## potassium lutetium sulfide (space group R-3m)
r²SCAN results
ε_∞: 4.53
ε_ionic: 6.41
refractive index: 2.13
Δn: 0.257
sub-bandgap reflectance: 0.130
high-frequency polarizability α_∞: 12.8 Å³ per formula unit

## CaPtGe2 (space group Immm)
HSE06+SOC results
intrinsic carrier concentration at 300 K: 3.9e+21 per cm³
intrinsic carrier concentration at 600 K: 3.9e+21 per cm³
intrinsic carrier concentration at 900 K: 3.9e+21 per cm³

## AgInCr4S8 (space group F-43m), for T = 600 K
r²SCAN results
phonon frequency below which 50% of the heat is carried for a grain size of 100 nm: 59 cm⁻¹
phonon frequency below which 90% of the heat is carried for a grain size of 100 nm: 193 cm⁻¹

## USb2O6 (space group C2/m)
r²SCAN and r²SCAN+rVV10 results
ε_∞: 5.26
ε_ionic: 12.3
refractive index: 2.29
Δn: 0.249
sub-bandgap reflectance: 0.154
high-frequency polarizability α_∞: 18.5 Å³ per formula unit

## Sr2Nb2O7 (space group Cmc21), holes
HSE06+SOC results
600 K Seebeck coefficient when doped to 1e+18 carriers per cubic centimeter: 763 μV/K
600 K Seebeck coefficient when doped to 1e+19 carriers per cubic centimeter: 564 μV/K
600 K Seebeck coefficient when doped to 1e+20 carriers per cubic centimeter: 366 μV/K
600 K Seebeck coefficient when doped to 1e+21 carriers per cubic centimeter: 174 μV/K

## NaScCl4 (space group Pbcn)
r²SCAN+rVV10 results
rms atomic displacement of sodium per Cartesian direction at 0 K: 0.076 Å
rms atomic displacement of scandium per Cartesian direction at 0 K: 0.051 Å
rms atomic displacement of chlorine per Cartesian direction at 0 K: 0.064 Å

## Hf7TiO16 (space group P1)
r²SCAN results
rms atomic displacement of hafnium per Cartesian direction at 0 K: 0.027 Å
rms atomic displacement of titanium per Cartesian direction at 0 K: 0.040 Å
rms atomic displacement of oxygen per Cartesian direction at 0 K: 0.052 Å

## SrCaSn2O6 (space group Pmn21), n-type conduction
HSE06+SOC results
900 K Seebeck coefficient when doped to 1e+18 carriers per cubic centimeter: -508 μV/K
900 K Seebeck coefficient when doped to 1e+19 carriers per cubic centimeter: -312 μV/K
900 K Seebeck coefficient when doped to 1e+20 carriers per cubic centimeter: -135 μV/K

## Na3AuS2 (space group R-3c)
r²SCAN results
ΔE_hull: 0.0 meV atom⁻¹
energy of cohesion: 3.16 eV atom⁻¹
mass density: 3.95 g/cc
formation enthalpy with spin-orbit coupling: -1.059 eV atom⁻¹

## LaCrTeO6 (space group P-31c)
r²SCAN+U results
average La vibrational frequency ω_av: 119 cm⁻¹
average Cr vibrational frequency ω_av: 327 cm⁻¹
average Te vibrational frequency ω_av: 259 cm⁻¹
average O vibrational frequency ω_av: 454 cm⁻¹

## CaPS4 (space group P-1)
r²SCAN and r²SCAN+rVV10 results
static relative permittivity: 6.7

## Sm2Cu(SO4)2(TeO3)2 (space group P-1)
r²SCAN and HSE06 results
ε_∞: 3.28
ε_ionic: 5.61
refractive index: 1.81
Δn: 0.113
sub-bandgap reflectance: 0.083
high-frequency polarizability α_∞: 29.9 Å³ per formula unit

## Cd(H2PO4)2·2H2O (space group P21/c)
HSE results
ε_∞: 2.41
refractive index: 1.55
Δn: 0.073
sub-bandgap reflectance: 0.047
high-frequency polarizability α_∞: 15.1 Å³ per formula unit

## Cs2Th(NO3)6 (space group P21/c)
r²SCAN results
remark: without LO-TO splitting
maximum zone-center phonon frequency (no LO-TO splitting): 1590 cm⁻¹

## AgBS2 (space group I-42d), for T = 300 K
r²SCAN results
cubic anharmonicity of the forces at classical thermal amplitudes as a percentage of the harmonic term: 17
100 × τ_4ph⁻¹/τ_total⁻¹ for heat-carrying modes: 24
off-diagonal contribution to lattice thermal conductivity in percent: 11

## Sr3CaMn2O5S2 (space group I-4m2), at 600 K
r²SCAN results
median group velocity v_g of the heat carriers in the most thermally resistive direction: 2.6 km s⁻¹
median lifetime of heat-carrying phonons along the direction of lowest thermal conductivity: 15 ps